First-principles data

According to r²SCAN+rVV10 with HSE06 band edges, P-3m1 Sm2O2S(01-11) on R-3m RbLaO2(10-14), fit 2 (remark: 4f levels left out) has a valence band lineup (Sm2O2S measured from RbLaO2) of 0.414 eV and a conduction band lineup (Sm2O2S measured from RbLaO2) of -0.399 eV.
At the r²SCAN+rVV10 level, a R-3m NaInS2(10-14)/Fm-3m CaO(100) stack shows a separation work of 0.498 J/m^2, a minimum interfacial distance of 2.20 Å and an interfacial dipole energy of 1.28 eV.